| Crystal | System | Theory | Remark | a_iso (115In, atom with the most spin, q = 0) [MHz] |
|---|---|---|---|---|
| an In dangling bond (backed by two P and one O) near the interface of HfO2 on In-terminated InP(001) | 1.0 Å into the InP from interface 2, the lower cation-terminated (001) face of InP against HfO2 | HSE | one site in one model; the carrier is trapped on other atoms nearby; a charge may be bound only by the small cell; this method missed its lab check | 3916.4 |